Calculated properties

α-cristobalite SiO2(101) with 4.9 single silanols per nm², band of the Si-O stretch of O bonded to Hf and Si (one mode per cell) at the reacting site after the step Hf-O-H* + Ti(OMe)4 → Hf-O-Ti(OMe)3* + MeOH (earlier: HfCl4 binds at O-H and loses Cl as HCl, then H2O replaces the grafted group's Cl with OH, releasing HCl (three times)), 1.6 nm² cell by rev-vdW-DF2 (remark: not checked against measurements; the product may have lower forms) → infrared intensity (per cell, field normal to the surface) 240 km/mol
Si(100)-(2×1) with the dangling bond of each dimer atom saturated by H, band of the bend of SiH bonded to three Si (2 modes per cell) at the reacting site before the step Si-H* + BCl3 → Si-BCl2* + HCl, A_cell = 1.2 nm² by PBEsol (remark: not checked against measurements) → infrared intensity (per cell, field normal to the surface) 0.1 km/mol